formula, system, method, remark, energy gained on bringing a Nb vacancy from far away to a neighbouring site [eV]
substitutional Cu on the Nb site in amorphous NbN, mean of the per-site values, DFT-r2SCAN, not checked against measurements; a learned potential made the glass; some hops differ from the host atom's; only 1 site gave a value; sites were chosen for an easy hop of the host's atom, -0.09